Computed values

[DFT (r2SCAN)] Ga5Al3As8 (P3m1), neutral As-on-Al antisite (site 3 of 3), 48-atom cell: mean outward shift of the defect site's first shell of neighbours = 0.144 Å, largest shift of a host atom = 0.181 Å
[DFT (PBE)] HfZrCN (R3m), neutral carbon vacancy (VC), 28-atom host supercell: mean outward shift of the defect site's first shell of neighbours = 0.093 Å, largest shift of a host atom = 0.101 Å
[DFT (PBEsol)] Ag3Co3Sb2 (P4mm), neutral silver vacancy (VAg) (next to 6 Ag, 2 Co and 4 Sb), 32-atom host supercell: mean outward shift of the defect site's first shell of neighbours = -0.060 Å, largest shift of a host atom = 0.158 Å
[r²SCAN+D3(BJ)] 1T-titanium(IV) sulfide (P-3m1), neutral sulfur-on-titanium antisite (STi), 27-atom host supercell: mean outward shift of the defect site's first shell of neighbours = -0.077 Å, largest shift of a host atom = 0.082 Å
[DFT (PBEsol)] SnMgNa2 (P63/mmc), neutral magnesium vacancy (VMg), 32-atom simulation cell, +1.5% equibiaxial strain parallel to (0001): mean outward shift of the defect site's first shell of neighbours = 0.106 Å, largest shift of a host atom = 0.235 Å
[DFT (PBEsol)] TiGeO4 (Cmmm), neutral germanium-on-titanium antisite (GeTi), 24-atom host supercell: mean outward shift of the defect site's first shell of neighbours = -0.031 Å, largest shift of a host atom = 0.042 Å
[DFT-LDA] GeSiO4 (P21), neutral oxygen vacancy (VO) (site 1 of 4), 24-atom host supercell: mean outward shift of the defect site's first shell of neighbours = -0.301 Å, largest shift of a host atom = 0.665 Å
[DFT (PBEsol)] GaIn3PAs3 (Pmm2), neutral indium-on-gallium antisite (InGa), 32-atom host supercell: mean outward shift of the defect site's first shell of neighbours = 0.139 Å, largest shift of a host atom = 0.141 Å
[DFT (PBE)] TaWTiC3 (Pm), neutral tantalum vacancy (VTa) (site 1 of 2), 24-atom host supercell: mean outward shift of the defect site's first shell of neighbours = 0.007 Å, largest shift of a host atom = 0.151 Å
[DFT (PBEsol)] Zr2TaCo2Si3 (Cmc21), neutral Ta vacancy, 48-atom cell: mean outward shift of the defect site's first shell of neighbours = -0.033 Å, largest shift of a host atom = 0.156 Å
[DFT (r2SCAN)] ZrHfAl4C5 (R3m), neutral hafnium-on-aluminum antisite (HfAl) (site 2 of 4), 33-atom host supercell: mean outward shift of the defect site's first shell of neighbours = 0.093 Å, largest shift of a host atom = 0.142 Å
[DFT (PBE)] Zn3Al5Au4 (P-42m), neutral gold-on-zinc antisite (AuZn) (next to 2 Al, 4 Au and 4 Zn), 24-atom host supercell: mean outward shift of the defect site's first shell of neighbours = 0.010 Å, largest shift of a host atom = 0.081 Å